DFT (PBEsol) gives indium monoarsenide [F4̄3m] (in shear on (001) along [100], other stresses relaxed) (remark: not checked against measurements) an engineering shear strain at peak shear stress of 26.9 %.